Calculated properties

* AlIr [Pm-3m], antimony diffusion by exchange with a vacancy, on Ir's site, paired with a vacancy of Ir: optB86b-vdW on r²SCAN geometries (remark: the same calculation in r2SCAN missed its lab check; may not be converged with the cell's size; an upper bound) E$_a$ for diffusion at constant c$_v$ 3.53 eV
* HfSiO4 [I41/amd], vacancy of Hf next to interstitial H, charge -1, atom: O with 1 H at 0.98 Å, 1 Si at 1.64 Å and 1 Hf at 2.28 Å, 1.0 Å from the defect: r²SCAN ΔSCF (remark: such values missed their lab check) E$_B$(O 1s) − E$_B$(O 1s, perfect crystal) 1.28 eV, O 1s initial-state CLS vs. defect-free bulk 0.65 eV, final-state contribution to the O 1s core-level shift relative to the perfect crystal 0.63 eV
* CTa$_2$ [P-3m1], rhenium interstitial migration: PBEsol on r²SCAN geometries (remark: not checked against measurements) in-plane migration barrier, (001) plane 2.82 eV, upper-bound activation energy for migration in three dimensions 3.54 eV, solution energy at the highest saddle point, relative to bulk Re 9.94 eV
* breaking of the Si-N bond of the SiN_x model cluster Si(NHSiH$_3$)(OH)$_2$-NHSiH$_3$ by the HF/H$_3$O⁺ pair in water, 3 further explicit waters, etchant at 1 mol/L, its parts already together, associative path: ωB97M-V/C-PCM//B3LYP-D4 (remark: this method missed its lab check; no saddle was found, so a constrained structure stands in for it) Gibbs free energy change from the isolated reactants to transition state 3 (silicon–nitrogen bond scission) at 25 °C -23.2 kJ mol⁻¹